Simulation summary

[r2SCAN] Ti3FePd2Al3 (P-62m): d ln M/d ln V = 3.42, hydrostatic bulk modulus = 139 GPa